First-principles data

Task: estimate the PBEsol result for FeGa$_{2}$ [P4/mmm, No. 123] (using the FeSi$_{2}$ cell parameters).
Answer: D(E) averaged from about 0.2 eV below to about 0.2 eV above E$_{F}$ 0.683 states/eV per atom, ⟨v$_{F}$⟩ 3.208 10⁵ m/s, spin polarization around the Fermi energy -29.05 % and highest spin moment of any atom 0.484 Bohr magnetons